Computed values

BaHLiTe(02-21) surface in P3m1; r2SCAN+rVV10; surface energy γ: 0.6 J m⁻²
IrB in P-6m2, (20-21) surface; r2SCAN+rVV10; surface energy γ: 2.5 J m⁻²
BaPt2(10-12) surface in P6/mmm; GGA-PBE; surface energy γ: 1.0 J m⁻²
hcp Pb(20-21) surface in P63/mmc; r²SCAN (remark: perhaps lowered by a distortion); surface energy γ: 0.3 J m⁻²; vs observed: Pb (Fm-3m): mean surface energy 0.62 J/m² (high temperature, near melting point)
SrRh2P2 in I4/mmm, (103) surface; GGA-PBE; surface energy γ: 0.7 J m⁻²
AcAlF6(10-10) surface in R-3; r2SCAN+rVV10; surface energy γ: 0.8 J m⁻²
Cs2KPd2(10-11) surface in R-3, same orientation, cut at a different position; r²SCAN (remark: may be polar); surface energy γ: 0.2 J m⁻²
Ga7Te8Zn(0001) surface in R3m; r²SCAN; surface energy γ: 0.1 J m⁻²
BaHInSn(01-11) surface in P3m1; r2SCAN+rVV10 (remark: may be polar); surface energy γ: 0.8 J m⁻²
Ga4Pt(100) surface in P4/mmm; r²SCAN; surface energy γ: 0.8 J m⁻²
Ba3Nb8O13 in I4/mmm, (001) surface; r2SCAN+rVV10; surface energy γ: 0.8 J m⁻²
Hg3Te2 in P-3m1, (01-11) surface; r²SCAN (remark: perhaps lowered by a distortion); surface energy γ: 0.1 J m⁻²
YbB2 in P6/mmm, (11-20) surface; GGA-PBE; surface energy γ: 1.7 J m⁻²
stishovite (O2Si), (210) face; r2SCAN+rVV10; surface energy γ: 2.0 J m⁻²; vs observed: O2Si (amorphous): mean surface energy 0.26 J/m² (296 K, total surface energy (enthalpy), heat of solution)
N3WY(01-15) surface in R3c; r²SCAN; surface energy γ: 1.6 J m⁻²
BaCu3Zn2(10-10) surface in P6/mmm; r²SCAN; surface energy γ: 0.7 J m⁻²